First-principles data

- Ru at the Σ = 9 (221)[11̄0] symmetric tilt grain boundary in fcc Cu, on Cu sites, solute coverage 2.61 atoms/nm²: r2SCAN + Landauer transport (remark: this method missed its lab check on pure metals' clean boundaries; the solute hardly binds there; the solute's site lies off the boundary plane; may not be converged) specific resistance added to the clean boundary's 0.358 fΩ m², specific resistance 0.608 fΩ m², mean electron reflection probability 40.9 %, Landauer conductance per area 0.6733 ×10¹⁵ S/m²
- interstitial H at the Σ5 (310)[001] symmetric tilt grain boundary in CsCl-type NiAl, 1.29 solute atoms per nm²: PBEsol + Landauer transport (remark: the same calculation in r2SCAN missed its lab check on pure metals' clean boundaries) specific resistance added to the clean boundary's 0.017 fΩ m², specific resistance 0.573 fΩ m², mean electron reflection probability 36.6 %, Landauer conductance per area 0.6382 ×10¹⁵ S/m²
- Ta at the Σ3 (111)[1-10] symmetric tilt grain boundary in bcc Mo, substituting for Mo, 5.82 solute atoms per nm²: r2SCAN + Landauer transport (remark: this method missed its lab check on pure metals' clean boundaries; the solute hardly binds there; the solute's site lies off the boundary plane; the functionals differ widely on the added resistance; may not be converged) specific resistance added to the clean boundary's 0.057 fΩ m², specific resistance 0.844 fΩ m², mean electron reflection probability 50.6 %, Landauer conductance per area 0.5991 ×10¹⁵ S/m²
- P guest atoms at the symmetric (112̄4)[11̄00] tilt boundary of hcp Ru, interstitial solute, areal density 1.55 nm⁻²: r2SCAN + Landauer transport (remark: this method missed its lab check on pure metals' clean boundaries; may not be converged) specific resistance added to the clean boundary's -0.071 fΩ m², specific resistance 0.672 fΩ m², mean electron reflection probability 54.2 %, Landauer conductance per area 0.8071 ×10¹⁵ S/m²
- N at the Σ5 [001] symmetric tilt grain boundary with (310) boundary plane in fcc Ir, interstitial solute, areal density 4.28 nm⁻²: PBEsol + Landauer transport (remark: the same calculation in r2SCAN missed its lab check on pure metals' clean boundaries; the solute changed the boundary's structure; the functionals differ widely on the added resistance; may not be converged) specific resistance added to the clean boundary's -0.040 fΩ m², specific resistance 0.744 fΩ m², mean electron reflection probability 60.5 %, Landauer conductance per area 0.8128 ×10¹⁵ S/m²
- interstitial C at the Σ7 (321)[-111] symmetric tilt grain boundary in CsCl-type RuAl, solute coverage 1.0 atoms/nm²: r2SCAN + Landauer transport (remark: this method missed its lab check on pure metals' clean boundaries; may not be converged) specific resistance added to the clean boundary's -0.1 fΩ m², specific resistance 1.02 fΩ m², mean electron reflection probability 58.3 %, Landauer conductance per area 0.5700 ×10¹⁵ S/m²
- Ru at the Σ5 [001] symmetric tilt grain boundary with (310) boundary plane in fcc Rh, on Rh sites, solute coverage 4.38 atoms/nm²: LAK + Landauer transport (remark: the same calculation in r2SCAN missed its lab check on pure metals' clean boundaries; may not be converged) specific resistance added to the clean boundary's 0.047 fΩ m², specific resistance 0.549 fΩ m², mean electron reflection probability 56.7 %, Landauer conductance per area 1.033 ×10¹⁵ S/m²